Computed values

We ran HSE06 on CuI [P3m1, #156] and found that its calculated E_gap is 3.0 eV. In the lab, CuI (sphalerite, F-43m) shows a band gap of 2.95 eV (298 K, direct).

When NaBF4 [I41/a] is calculated with r²SCAN0, the calculated E_gap is 12.0 eV.

We ran HSEsol on AgCs2SbCl6 double perovskite [Fm-3m, #225] and found that its calculated E_gap is 2.0 eV.

We ran r²SCAN+U+rVV10 on CrRbCl3 [C2/c, #15] and found that its calculated E_gap is 1.6 eV.